First-principles data

fluorinated monoclinic HfO2(-111) surface with 18.3 F atoms per nm², one impact of a neutral 35 eV Ar atom, incident along the normal, aimed at a point 0.1 Å from the middle of the widest gap between the top atoms, on a line that passes 1.73 Å from F 1.0 Å above the top and 1.85 Å from F 0.3 Å above the top, slab at 0 K | PBEsol on r²SCAN geometries (remark: not checked against measurements; one trajectory, not a mean; too near zero to tell its sign) | lasting energy change (of the relaxed slab and whatever left it, at rest, over the untouched slab and the free projectile): 0.04 eV
initially bare Si(100), with buckled dimers (p(2×2)), after adding 13.5 F per nm², one impact of a neutral 25 eV Ar atom, incident along the normal, on a line that passes 0.72 Å from F 1.0 Å above the top and 1.81 Å from Si 0.2 Å below the top, slab at 0 K | DFT (r2SCAN) (remark: not checked against measurements; one trajectory, not a mean) | lasting energy change (of the relaxed slab and whatever left it, at rest, over the untouched slab and the free projectile): 2.84 eV
rearranged form of amorphous SiO2 with F, one impact of a neutral 35 eV Ar atom, incident along the normal, on a line that passes 0.56 Å from F 1.4 Å below the top and 0.92 Å from Si 2.3 Å below the top, slab at 0 K | RPBE on r²SCAN geometries (remark: not checked against measurements; one trajectory, not a mean; a learned potential made the glass) | lasting energy change (of the relaxed slab and whatever left it, at rest, over the untouched slab and the free projectile): 9.68 eV
clean W(100), one impact of a neutral 15 eV He atom, incident along the normal, on a line that passes 1.45 Å from W at the top and 1.35 Å from W 1.5 Å below the top, slab at 0 K | DFT (r2SCAN) (remark: not checked against measurements; one trajectory, not a mean) | lasting energy change (of the relaxed slab holding the He and whatever left it, at rest, over the untouched slab and the free projectile): 6.15 eV